First-principles data

Formula; Space group; Theory; Theoretical Eg [eV]
Sn4Ir3; Pnma, No. 62; r²SCAN; 0.00
SnAu2F8; C2/m, No. 12; HSE06; 2.82
N16S15F48Se; Cm, No. 8; HSE06+D3; 4.93
W8RuAl15O48; P312, No. 149; HSE06; 1.98